Calculated properties

Ca2 S6 Y3 [C2/m] by r2SCAN (remark: metallic, and in good metals electrons carry most of the heat) -> B/G 1.48, longitudinal sound velocity 5.85 km/s, S-wave velocity V_S 3.49 km/s, average acoustic velocity 3.86 km/s, Debye temp. 398 K, minimum lattice contribution to the thermal conductivity 0.86 W/m·K
NaCa2MnBr8 [P2/m] by r2SCAN+U+rVV10 -> net magnetic moment μ 0.00 μB/atom